Calculated properties

Ca4Ir6O19 [I23, no. 197] by r2SCAN meta-GGA => mean Bader charge on calcium atoms 1.65 e, mean Bader charge on iridium atoms 2.06 e, mean Bader charge on oxygen atoms -1.00 e
RuCuZnGa [F-43m, no. 216] by r2SCAN meta-GGA => mean Bader charge on ruthenium atoms -0.69 e, mean Bader charge on copper atoms -0.01 e, mean Bader charge on zinc atoms 0.33 e, mean Bader charge on gallium atoms 0.37 e
Sr3Mg2Ag4 [C2/m, no. 12] by r2SCAN meta-GGA => mean Bader charge on strontium atoms 1.33 e, mean Bader charge on magnesium atoms 1.11 e, mean Bader charge on silver atoms -1.55 e
PdAu3Zn2 [C2/m, no. 12] by r2SCAN meta-GGA => mean Bader charge on palladium atoms -0.20 e, mean Bader charge on gold atoms -0.34 e, mean Bader charge on zinc atoms 0.62 e
Zr3Fe4Si4 [Immm, no. 71] by r2SCAN meta-GGA => mean Bader charge on zirconium atoms 1.55 e, mean Bader charge on iron atoms -0.23 e, mean Bader charge on silicon atoms -0.93 e
CaAuGe2 [Cmcm] by r2SCAN meta-GGA => mean Bader charge on calcium atoms 1.45 e, mean Bader charge on gold atoms -1.02 e, mean Bader charge on germanium atoms -0.22 e
Ba2PdAu2 [C2/m, no. 12] by r2SCAN meta-GGA => mean Bader charge on barium atoms 1.29 e, mean Bader charge on palladium atoms -0.71 e, mean Bader charge on gold atoms -0.94 e
Zr4PtGa3 [Pmm2, no. 25] by r2SCAN meta-GGA => mean Bader charge on zirconium atoms 1.47 e, mean Bader charge on platinum atoms -2.12 e, mean Bader charge on gallium atoms -1.26 e
Hf6Al7 [R-3m, no. 166] by r2SCAN meta-GGA => mean Bader charge on hafnium atoms 0.68 e, mean Bader charge on aluminum atoms -0.59 e
KP2TeO8 [P-3, no. 147] by r2SCAN meta-GGA => mean Bader charge on potassium atoms 0.92 e, mean Bader charge on phosphorus atoms 3.85 e, mean Bader charge on tellurium atoms 2.96 e, mean Bader charge on oxygen atoms -1.45 e
Sr2AuAl4Si3 [P-4m2, no. 115] by r2SCAN meta-GGA => mean Bader charge on strontium atoms 1.37 e, mean Bader charge on gold atoms -2.18 e, mean Bader charge on aluminum atoms 1.49 e, mean Bader charge on silicon atoms -2.18 e
HfZrS [C2/m, no. 12] by r2SCAN meta-GGA => mean Bader charge on hafnium atoms 0.65 e, mean Bader charge on zirconium atoms 0.88 e, mean Bader charge on sulfur atoms -1.53 e
MnPd2Te6 [C2/m, no. 12] by r2SCAN+rVV10 => mean Bader charge on manganese atoms 0.86 e, mean Bader charge on palladium atoms -0.15 e, mean Bader charge on tellurium atoms -0.09 e
Ag2Cu2F7 [C2/m, no. 12] by r2SCAN+U => mean Bader charge on silver atoms 1.06 e, mean Bader charge on copper atoms 1.46 e, mean Bader charge on fluorine atoms -0.72 e
Mg3AgZn [Pmmn, no. 59] by r2SCAN meta-GGA => mean Bader charge on magnesium atoms 1.44 e, mean Bader charge on silver atoms -2.31 e, mean Bader charge on zinc atoms -2.01 e
Ni2RuInB [P4/mmm, no. 123] by r2SCAN meta-GGA => mean Bader charge on nickel atoms -0.01 e, mean Bader charge on ruthenium atoms -0.32 e, mean Bader charge on indium atoms 0.67 e, mean Bader charge on boron atoms -0.32 e
Y2MgHfO6 [P21/c] by r2SCAN meta-GGA => mean Bader charge on yttrium atoms 2.22 e, mean Bader charge on magnesium atoms 1.76 e, mean Bader charge on hafnium atoms 2.64 e, mean Bader charge on oxygen atoms -1.47 e
Am3SbO7 [P-1, no. 2] by r2SCAN meta-GGA => mean Bader charge on americium atoms 2.08 e, mean Bader charge on antimony atoms 3.02 e, mean Bader charge on oxygen atoms -1.32 e
Li6FeBr8 [I4/mmm, no. 139] by r2SCAN+U => mean Bader charge on lithium atoms 0.91 e, mean Bader charge on iron atoms 1.25 e, mean Bader charge on bromine atoms -0.84 e
Cs3Pa2Se5F2 [I4/mmm, no. 139] by r2SCAN+rVV10 => mean Bader charge on cesium atoms 0.83 e, mean Bader charge on protactinium atoms 2.31 e, mean Bader charge on selenium atoms -1.11 e, mean Bader charge on fluorine atoms -0.78 e
C28H28CuN14 [P-1, no. 2] by r2SCAN+rVV10 => mean Bader charge on copper atoms 1.20 e, mean Bader charge on carbon atoms 0.29 e, mean Bader charge on nitrogen atoms -0.87 e, mean Bader charge on hydrogen atoms 0.10 e
Mg3Ni2Zn [Fd-3m, no. 227] by r2SCAN meta-GGA => mean Bader charge on magnesium atoms 1.42 e, mean Bader charge on nickel atoms -1.92 e, mean Bader charge on zinc atoms -0.42 e
Sc2CoCuGa4 [Amm2, no. 38] by r2SCAN meta-GGA => mean Bader charge on scandium atoms 1.54 e, mean Bader charge on cobalt atoms -0.85 e, mean Bader charge on copper atoms -0.80 e, mean Bader charge on gallium atoms -0.36 e
Na2CeCl6 [R-3] by r2SCAN+rVV10 => mean Bader charge on sodium atoms 0.88 e, mean Bader charge on cerium atoms 2.21 e, mean Bader charge on chlorine atoms -0.66 e